polar orthorhombic (Pca21) Hf0.5Zr0.5O2 with Er on 6.25% of the cation sites and compensating vacancies on 1.56% of the O sites ((001) film at +2% biaxial strain, one quasi-random Hf15Zr15Er2O63 cell, uniform polarization reversal with the polar and spacer layers swapping roles) was studied in r2SCAN+rVV10, where its mean anion shift relative to the cation sublattice equals 0.491 Å and its effective charge per anion over the polarisation reversal path equals -1.87 e. Within r2SCAN+rVV10, Sr-doped polar orthorhombic Hf0.5Zr0.5O2 (Pca2₁) with Sr on 3.12% of cation sites and charge-compensating vacancies on 1.56% of O sites ((111) film, +3% biaxial strain, Zr16Hf15SrO63 SQS cell, homogeneous polarization switching with polar and spacer layers interchanged) is found to have a mean anion shift relative to the cation sublattice of 0.459 Å and an effective charge per anion over the polarisation reversal path of -1.95 e. Within r2SCAN+rVV10, Ce-alloyed polar Pca2₁ ZrO2 with Ce on 6.25% of cation sites ((001) film, +2% biaxial strain, Zr30Ce2O64 SQS cell, homogeneous polarization switching via Pbcm with O crossing the cation planes) is found to have a mean anion shift relative to the cation sublattice of 0.756 Å and an effective charge per anion over the polarisation reversal path of -2.09 e. wurtzite GaN co-doped with Ca (25% of cation sites) and Ge (25% of cation sites) (σ = 0, Ga24Ca12Ge12N48 SQS (one configuration), homogeneous P reversal, wurtzite → h-BN-like → inverted wurtzite) was studied in r2SCAN+rVV10, where its mean anion shift relative to the cation sublattice equals 1.231 Å and its effective charge per anion over the polarisation reversal path equals -3.03 e. Within r2SCAN+rVV10, Pca2₁ ZrO2 ((011)-oriented film under -3% epitaxial (biaxial) strain, coherent switching by the shift-across (SA) path through Pbcm) is found to have a mean anion shift relative to the cation sublattice of 0.659 Å and an effective charge per anion over the polarisation reversal path of -1.99 e. Within r2SCAN+rVV10, wz-AlN with Si and compensating vacancies on 6.25% and 2.08% of the cation lattice sites, respectively (uniform switching path through layered-hexagonal, (0001) film, ε_biax = 0%, one quasirandom Al44Si3N48 cell) is found to have a mean anion shift relative to the cation sublattice of 1.180 Å and an effective charge per anion over the polarisation reversal path of -2.98 e. wurtzite-type ZnO with beryllium substituted on 25% of the cation sites (uniform switching path through layered-hexagonal, (0001) film, ε_biax = 0%, one quasirandom Zn36Be12O48 cell) was studied in r2SCAN+rVV10, where its mean anion shift relative to the cation sublattice equals 1.193 Å and its effective charge per anion over the polarisation reversal path equals -1.99 e. Within r2SCAN+rVV10, polar orthorhombic (Pca21) Hf0.5Zr0.5O2 with Se on 1.56% of the anion sites (σ = 0, Hf16Zr16O63Se SQS (one configuration), homogeneous P reversal through P4_2/nmc) (remark: the tetragonal structure is distorted) is found to have a mean anion shift relative to the cation sublattice of 0.590 Å and an effective charge per anion over the polarisation reversal path of -1.96 e.